Simulation summary

a short-circuited TiN(111)/Al₀.₆₇Sc₀.₃₃N(0001)/TiN(111) capacitor with a wurtzite film and Ti-terminated electrodes (8 cation planes thick, ordered alloy with zigzag chains of the rarer cation, rock-salt TiN strained to fit the film, single domain, with Si in place of all the outermost cations at its top interface) was studied in RPBE on r²SCAN+rVV10 geometries (remark: not checked against measurements; the electrode is strained by up to 5.6%; an interface reacted; carriers spilled into the film in r2SCAN+rVV10, so barriers and fields reflect a pinned band edge, not the interface; such voltages were far off in lab checks, mostly with the wrong sign), where its V_bi at D = 0 (top electron barrier minus bottom) equals -0.45 V.